Computed values

We ran r²SCAN+D4 on trigonal Zn3CdMg2O6 (P3m1) ((11-20) biaxial strain, ε = +1.2%) and found that its electron effective mass m* is 0.28 m₀. We ran revPBE on Li8S3O (Pm-3m) and found that its electron effective mass m* is 0.47 m₀. When trigonal Zn6S5Se (P3m1) ((0001) biaxial strain, ε = -3%) is calculated with PBE, the electron effective mass m* is 0.17 m₀. We ran PBEsol on CsNa2CuSe2 (P4mm) and found that its electron effective mass m* is 0.14 m₀. When trigonal barium antimonate (P-31m) is calculated with PBE, the electron effective mass m* is 0.43 m₀. When 3R-MoS2 (R3m) (-1% biaxial strain in the (0001) plane) is calculated with PBEsol, the electron effective mass m* is 0.56 m₀. Experimentally, MoS2 (P63/mmc) has an electron mass of 0.85 m_e (approximate, electron-doped surface layer, density of order 1e13 cm-2, ARPES). We ran PBEsol on trigonal SnSi3O8 (P3) (1.5 GPa) and found that its electron effective mass m* is 0.72 m₀. When orthorhombic B4N3P (Amm2) is calculated with vdW-DF-cx, the electron effective mass m* is 0.83 m₀. When rhombohedral Al2GaScO6 (R3) is calculated with PBEsol, the electron effective mass m* is 0.42 m₀. We ran LDA on orthorhombic CdSSe4 (Pmn2_1) (+1.6% [100] uniaxial strain) and found that its electron effective mass m* is 0.37 m₀. We ran PBEsol on tetragonal sodium thioarsenate (P-42_1c) and found that its electron effective mass m* is 0.62 m₀. We ran PBEsol on tetragonal zirconia and found that its electron effective mass m* is 0.76 m₀. We ran GLLB-SC on orthorhombic Sn2S3Se (Imm2) (uniaxially strained by +2.4% along [100], zero transverse strain) and found that its electron effective mass m* is 0.44 m₀. We ran PBEsol on rhombohedral SnTiBiLiO6 (R3) (uniaxially strained by +2.25% along [11-20], zero transverse strain) and found that its electron effective mass m* is 3.32 m₀. When Pb6SeTe5 (C2/m) (-1.2% biaxial strain in the (100) plane) is calculated with GLLB-SC, the electron effective mass m* is 0.16 m₀. When LiZnP (F-43m) (-1% biaxial strain in the (001) plane) is calculated with mBJ, the electron effective mass m* is 0.34 m₀. We ran PBE on a 2D sheet of TiZrPtS6 (biaxial in-plane strain ε = +1.5%) and found that its electron effective mass m* is 1.17 m₀. We ran PBE on monoclinic Zr3HfO8 (Pm) (+2.4% biaxial strain parallel to (001), zero out-of-plane strain) (remark: doubtful) and found that its electron effective mass m* is 1.57 m₀. When ScCuOSe (Pmm2) is calculated with optB88-vdW (remark: doubtful: the gap is so narrow that the bands may be inverted), the electron effective mass m* is 0.47 m₀. We ran PBEsol on ScBa2NbO6 (P4/mmm) (remark: doubtful) and found that its electron effective mass m* is 0.43 m₀. When trigonal Al2GaB3N6 (P3m1) (+1.5% shear deformation between [11-20] and [1-100]) is calculated with PBEsol, the electron effective mass m* is 0.59 m₀. When rhombohedral NbTaLi2O6 (R-3) ((0001) biaxial strain, ε = +1%) is calculated with PBE, the electron effective mass m* is 0.63 m₀. We ran PBE on a 2D sheet of BiMnSbTe4 and found that its electron effective mass m* is 0.10 m₀. When rock-salt cesium fluoride (Fm-3m) is calculated with r2SCAN, the electron effective mass m* is 0.42 m₀. When tetragonal magnesium tantalate (P4_2/mnm) (-0.8% [001] uniaxial strain) is calculated with PBE (remark: doubtful: the k-points may have missed a band edge, or a crossing of bands), the electron effective mass m* is 1.32 m₀. When InGa7Se8 (P3m1) is calculated with RPBE+D3, the electron effective mass m* is 0.13 m₀. We ran PBEsol on Mg3ZnSi2O8 (R-3m) (+2.4% biaxial strain in the (0001) plane) and found that its electron effective mass m* is 0.32 m₀. When MgZnTi2O6 (C2/c) is calculated with PBE, the electron effective mass m* is 2.30 m₀. We ran PBEsol on cubic SnSiO4 (F-43m) and found that its electron effective mass m* is 0.47 m₀. When Cs2SiP2 (Ibam) (-1% uniaxial strain along [010]) is calculated with PBEsol, the electron effective mass m* is 0.55 m₀. When Be3Zn3S4Se2 (Cm) (+0.5% uniaxial strain along [001]) is calculated with PBEsol, the electron effective mass m* is 0.21 m₀. When rhombohedral TaBiCs4Cl12 (R-3m) is calculated with r²SCAN+D3(BJ)-ATM (remark: doubtful: the result may have an error that comes from the set-up or the analysis), the electron effective mass m* is 3.93 m₀.